Calculations on orthorhombic Sr<sub>3</sub>Sn<sub>2</sub>O<sub>7</sub>(100) with a cubic Al(100) overlayer with r2SCAN+rVV10 yield a shortest distance across of 1.85 Å and an interface dipole of 3.39 eV. Calculations on P63/mmc V2AlC(0001) on Fm-3m PbS(100), fit 3 with r2SCAN+rVV10 yield a shortest distance across of 2.27 Å and an interface dipole of 0.610 eV. Calculations on trigonal MgAl<sub>2</sub>C<sub>2</sub>(0001) with a cubic NiSi<sub>2</sub>(111) overlayer with r2SCAN+rVV10 yield a shortest distance across of 1.95 Å and an interface dipole of 1.04 eV. Calculations on orthorhombic InOF(100) with a cubic ThTe(110) overlayer with r2SCAN+rVV10 yield a shortest distance across of 2.03 Å and an interface dipole of -2.96 eV.